[r²SCAN] B2 RhAl: elongation of the equilibrium crystal habit = 1, flatness of the Wulff polyhedron = 1, ⟨γ⟩_Wulff = 2.01 J/m2, formation energy at a particle size of 5 nm = -0.950 eV per atom, Wulff crystal sphericity = 0.92
[r²SCAN] SrPt6B4 (P-3m1, trigonal): elongation of the equilibrium crystal habit = 1.48, flatness of the Wulff polyhedron = 1, area fraction of the dominant facet family in the Wulff shape = 28 %, ⟨γ⟩_Wulff = 1.29 J/m2, formation energy at a particle size of 5 nm = -0.327 eV per atom, Wulff crystal sphericity = 0.95
[r²SCAN+rVV10] Ba5In2O2 (C2/m, monoclinic): elongation of the equilibrium crystal habit = 1.08, flatness of the Wulff polyhedron = 1.172, area fraction of the dominant facet family in the Wulff shape = 31 %, ⟨γ⟩_Wulff = 0.52 J/m2, formation energy at a particle size of 5 nm = -1.358 eV per atom, Wulff crystal sphericity = 0.93
[r²SCAN+rVV10] HfFeP (Pnma, orthorhombic): elongation of the equilibrium crystal habit = 1.05, flatness of the Wulff polyhedron = 1.02, area fraction of the dominant facet family in the Wulff shape = 35 %, ⟨γ⟩_Wulff = 2.135 J/m2, formation energy at a particle size of 5 nm = -0.746 eV per atom, Wulff crystal sphericity = 0.93
[r²SCAN+rVV10] Ca8Ga2Al (C2/m, monoclinic): elongation of the equilibrium crystal habit = 1.04, flatness of the Wulff polyhedron = 1.078, area fraction of the dominant facet family in the Wulff shape = 25 %, ⟨γ⟩_Wulff = 0.73 J/m2, formation energy at a particle size of 5 nm = -0.110 eV per atom, Wulff crystal sphericity = 0.94
[r²SCAN] Hf5ZnSb3 (P63/mcm): elongation of the equilibrium crystal habit = 1.19, flatness of the Wulff polyhedron = 1, area fraction of the dominant facet family in the Wulff shape = 55 %, ⟨γ⟩_Wulff = 1.318 J/m2, formation energy at a particle size of 5 nm = -0.351 eV per atom, Wulff crystal sphericity = 0.93
[r²SCAN] Ta2Nb3Mo2 (R-3m): elongation of the equilibrium crystal habit = 1.02, flatness of the Wulff polyhedron = 1, ⟨γ⟩_Wulff = 2.67 J/m2, formation energy at a particle size of 5 nm = 0.257 eV per atom, Wulff crystal sphericity = 0.95
[r²SCAN+rVV10] AgZn2InPo4 (I-42m): elongation of the equilibrium crystal habit = 1, flatness of the Wulff polyhedron = 1.05, area fraction of the dominant facet family in the Wulff shape = 56 %, ⟨γ⟩_Wulff = 0.35 J/m2, formation energy at a particle size of 5 nm = -0.099 eV per atom, Wulff crystal sphericity = 0.92
[r²SCAN] VCo4Be3 (P4/mmm): elongation of the equilibrium crystal habit = 1, flatness of the Wulff polyhedron = 1.03, ⟨γ⟩_Wulff = 3.218 J/m2, formation energy at a particle size of 5 nm = -0.022 eV per atom, Wulff crystal sphericity = 0.95
[r²SCAN+rVV10] Zr5O2 (C2/c, monoclinic): elongation of the equilibrium crystal habit = 1.05, flatness of the Wulff polyhedron = 1.024, area fraction of the dominant facet family in the Wulff shape = 22 %, ⟨γ⟩_Wulff = 2.06 J/m2, formation energy at a particle size of 5 nm = -1.479 eV per atom, Wulff crystal sphericity = 0.95
[r²SCAN] Hf5Ge3 (P6_3/mcm, hexagonal): elongation of the equilibrium crystal habit = 1, flatness of the Wulff polyhedron = 1.1, area fraction of the dominant facet family in the Wulff shape = 34 %, ⟨γ⟩_Wulff = 1.921 J/m2, formation energy at a particle size of 5 nm = -0.451 eV per atom, Wulff crystal sphericity = 0.96
[r²SCAN] Sr3Ga2O6 (I4/mmm, tetragonal): elongation of the equilibrium crystal habit = 1, flatness of the Wulff polyhedron = 1.159, area fraction of the dominant facet family in the Wulff shape = 36 %, ⟨γ⟩_Wulff = 0.91 J/m2, formation energy at a particle size of 5 nm = -2.548 eV per atom, Wulff crystal sphericity = 0.91